With HSE06 hybrid DFT, we obtain for a neutral O vacancy (site 1 of 4) in FePO4 (P-1) (36-atom cell) a calculated width of the largest electronic gap close to E_F of 2.593 eV, a calculated energy gap between occupied and unoccupied states of 2.593 eV, a cell spin magnetic moment of 0.000 μB and a largest local magnetic moment (spin contribution) of 4.112 μB. Calculations on the (110) surface of AuO (P21/c) (14.0 Å film) with HSE06 hybrid DFT yield a CBM depth below vacuum of 6.33 eV.